DFT results

GeSb₄STe₆ (space group P3̄m1) by r²SCAN+rVV10 => ΔH_f -0.15 eV/atom
Zr3PdNiCuAl3 (space group P-6), +0.75% biaxial strain in the (11-20) plane by r²SCAN+rVV10 => density of states within about 0.2 eV of the Fermi energy 0.542 states/eV per atom, energy relative to the unstrained structure 1.339 meV/atom, mean biaxial stress (tension positive) 1.618 GPa